Computed values

* In6As5N (space group P31m): PBEsol+D3(BJ) (remark: doubtful: it includes the strain energy of another functional's geometry) energy relative to the composition-weighted average of InN and InAs in their P63mc forms 40.83 meV/atom
* In3As2N (space group Cmc21): r2SCAN+rVV10+SOC energy relative to the composition-weighted average of InN and InAs in their P63mc forms 62.52 meV/atom
* In3AsN2 (space group Cmc2_1): PBEsol+D3(BJ) (remark: doubtful: it includes the strain energy of another functional's geometry) energy relative to the composition-weighted average of InN and InAs in their P63mc forms 58.82 meV/atom